When ZnTiZr₄(110) (space group P4/mmm) (film 8.7 angstroms in thickness) is calculated with LDA, the computed electronic band gap is 0.00 eV.
We ran r2SCAN+rVV10 on Al₃NiCo₂(101) (space group P4/mmm) (film 10.7 angstroms in thickness) and found that its computed electronic band gap is 0.00 eV.
We ran HSE12s on RhIr₄ (space group R3̄m) and found that its computed electronic band gap is 0.00 eV.
When Ag₃PdSc₄(110) (space group P4/mmm) (film 4.7 angstroms in thickness) is calculated with HSE06, the computed electronic band gap is 0.00 eV.
When Cd₃S₂Te (space group P3m1) is calculated with HISS+SOC, the computed electronic band gap is 0.75 eV.
We ran BLYP on K3GaH6 (space group Fm-3m) and found that its computed electronic band gap is 1.66 eV.
When SnGa₆ (space group P4/nbm) is calculated with HSE06, the computed electronic band gap is 0.00 eV.
When the (110) surface of V2Ir3Al (space group P4/mmm) (5.9 Å film) is calculated with r2SCAN+SOC, the computed electronic band gap is 0.00 eV.
We ran LDA on ZrO₂ (space group C2/m) and found that its computed electronic band gap is 3.97 eV. When ZrO2 (phase not stated) is measured, the band gap is 5.8 eV (indirect).
We ran HSE06 on the (11-20) surface of CaScBi2 (space group R-3m) (12.7 Å film) and found that its computed electronic band gap is 0.00 eV.
When AgF₂H(112̄0) (space group R3̄m) (film 5.5 angstroms in thickness) is calculated with revTPSS, the computed electronic band gap is 2.17 eV.
We ran HSE06 on monoclinic ScSr₂SbO₆(010) (film 11.4 angstroms in thickness) and found that its computed electronic band gap is 3.98 eV.